compound	symmetry	method	formation energy [eV per atom]
Cs₂HfCdBr₆	P3̄m1	DFT-PBEsol	-1.43